HISS + transition-state theory with r2SCAN prefactors run on V_O in amorphous In-Ga-Zn-O (In:Ga:Zn = 4:1:1 at. ratio) (remark: a learned potential made the glass; not checked against measurements) finished: standard deviation across samples of the Arrhenius activation energy of defect diffusion, charge state +2, 100 to 400 °C = 0.20 eV
r2SCAN+rVV10 run on SiO2 (amorphous, surface OH: 4.1 nm⁻²), band of the rock of CH3 bonded to N (the 2nd highest in wavenumber of 3 such; one mode per cell) at the reacting site before the step O-H* + (O)2Hf(C5H5)(NMe2)* → (O)3Hf(C5H5)* + HNMe2 (earlier: HfCp(NMe2)3 binds at O-H and loses NMe2 as HNMe2, then the grafted group loses NMe2 as HNMe2 to another O-H), cell area 1.5 nm² (remark: not checked against measurements; one small patch, and a learned potential made the glass) finished: IR band intensity per simulation cell (electric field along the surface normal) = 1.2 km/mol
r2SCAN-D4//ωB97X-D3(BJ) run on gas-phase ion-pair formation e⁻ + W(CO)5(thf) → W(CO)5⁻ + THF⁺ + e⁻, thf: tetrahydrofuran (remark: not checked against measurements) finished: thermochemical threshold E_th(0 K) = 7.84 eV
PBEsol on r2SCAN geometries run on extra Pb atom in organosilicate glass (SiCOH) with CH2 as a quarter of its bridges, +2 charge state, Fermi level at the middle of the gap, averaged over supercells using the most stable site in each (remark: not checked against measurements; the glass is a bond-switching model) finished: heat of solution relative to bulk Pb = 3.45 eV, solution energy (atomic Pb reference) = 0.10 eV
B3LYP-D4/C-PCM run on attack of OH⁻(aq) that breaks the Hf–O bond of Hf(OSiH3)2(OH)-OSiH3 (a cluster representing hafnium silicate), 3 additional explicit water molecules, 1 M etchant, hydrolysis (remark: this method missed its lab check; the metal has fewer neighbors than in many solids, so may react far more easily than its film; the metal may hold too few waters; ωB97M-V's barriers on metals are below measured ones; forms with a further bridge, which can be much lower, were left out) finished: Gibbs free energy increase at 25 °C between the two points that define the ωB97M-V barrier = 46.5 kJ/mol
r2SCAN+rVV10 run on fluorinated monoclinic ZrO2(-111) surface at a F coverage of 18.0 nm⁻², reaction Zr(py)2* + 4 F* → Zr vacancy + ZrF4(py)2(g) (py = pyridine) at a top Zr atom (originally bonded to 6 F; already out on the surface, 6.4 Å from its lattice site), restructured surface, 1.33 nm² supercell (remark: not checked against measurements; crowded by its periodic images; includes a rearrangement of the surface; the surface has many rebuilt forms, and lower ones may exist; the surface is metastable, as it has a lower form) finished: desorption energy of the volatile etch product = 3.94 eV
r2SCAN+rVV10 run on parallel-stacked bilayer GaSe (AbbA AbbA), compressed along the stacking direction at 1 GPa, stacking written bottom first, anions in caps (remark: not checked against measurements) finished: energy or enthalpy relative to AbbA BccB stacking = 114.60 meV per unit cell, vdW gap d_vdW (atomic plane to atomic plane) = 3.746 Å
r2SCAN-D4//ωB97X-D3(BJ) run on Cl atom elimination from ZrCl3(NiPr2) upon gas-phase electron capture to leave the ZrCl2(NiPr2)⁻ anion (remark: not checked against measurements) finished: thermochemical threshold E_th(0 K) = 4.51 eV
DFT-HSE06 run on bixbyite In2O3, (Hf(In)–v(In)) defect complex, charge -1, spin 1/2, on the In site with 6 O at a mean 2.18 Å and the In site with 6 O at a mean 2.19 Å, about C1 symmetry, nucleus: In with 6 O at 2.10 to 2.27 Å, 2.22 Å from the atom with the most spin (remark: this charge is never the stable one; the sign means little, as η is near 1) finished: ¹¹⁵In nuclear quadrupole coupling constant = 193 MHz, electric field gradient asymmetry parameter = 0.99
r2SCAN+rVV10 run on one Cd atom on free-standing monolayer 1H-WS2 with O in place of one S of the upper face (remark: not checked against measurements) finished: ΔE‡ for downward passage through the sheet, relative to the landing site on the upper face = 8.34 eV, penetration barrier from below, relative to the landing site = 8.16 eV
DFT-HSE06 run on orthorhombic Sb2Se3, Zn(i) defect, using elemental reference phases for the atomic chemical potentials (remark: a lower state may be missing; not checked against measurements) finished: ΔH_f (E_F = E_VBM + E_g/2) = -0.36 eV, defect charge state q (E_F at midgap) = 2 e, defect formation energy at the valence band maximum (q = +2) = -1.80 eV, defect formation energy at the valence band maximum (q = 0) = 0.04 eV
HSE06 on r2SCAN geometries run on ZnSe (space group F-43m, #216), N_Se at the Zn core of the 30° Shockley partial dislocation, Burgers vector 1/6⟨112⟩, line along ⟨110⟩, glide plane (111), core structure: glide set, unreconstructed, one defect per 16.0 Å of line (remark: the same calculation in r2SCAN missed its lab check in Si; includes the potential of a charged line, which depends on the cell) finished: defect–dislocation interaction energy, attraction counted as positive, Fermi energy 0.62 eV above the valence band edge = 0.85 eV, defect–dislocation interaction energy, attraction counted as positive, Fermi energy 2 eV above the valence band edge = 0.85 eV
r2SCAN+rVV10 run on nitrogen adatom on bromine-terminated silicon (100)-(2×1) with one bromine atom on each dimer atom, surface concentration 0.85E14 cm-2 (remark: distant slab atoms move, so it may depend on the cell's size; a bond of the surface opens) finished: shortest bond length between an N atom of the adsorbate and an Si atom of the surface = 1.74 Å
r2SCAN on r2SCAN+rVV10 geometries run on Ru(0001)-p(2×2)-O (θ = 1/4, hcp sites), surface O atom (bonded to 3 Ru, and to Hf of the adsorbate; 0.1 Å above the adsorbate-free surface's top heavy atom) beside intact adsorbed Hf(MeCp)2Me(OMe), areal coverage of 0.57 per square nanometer (remark: at best metastable, as a reacted form is lower) finished: atoms-in-molecules (AIM) charge on O in the ground state = -1.02 e, final-state Bader charge of O, including the core-hole charge = -0.73 e
TASK run on V_O near the a-Y2O3/a-SiO2 interface, layer: amorphous Y2O3, distance from interface 1: 0.7 Å, bonded atoms: 1 Si + 3 Y (remark: one site in one model; a nearby site is lower; a lower state of another sort isn't counted; a lower structure may be missing; the same calculation in HSE06 missed its lab check) finished: spacing of the (q/q−1) and (q+1/q) charge transition levels, U_eff = ε(q/q−1) − ε(q+1/q), at q = +1 = -0.28 eV
DD-PBE0 on HSE06 geometries run on monoclinic HfO2 (space group P2_1/c, #14), (Sr(Hf)–Ta(Hf)) defect complex, charge -2, spin 1/2, about C1 symmetry, nucleus: O with 1 Ta at 2.04 Å and 2 Hf at 2.06 to 2.12 Å, 2.04 Å from the atom with the most spin (remark: the sign means little, as η is near 1) finished: C_Q(¹⁷O) = 1.76 MHz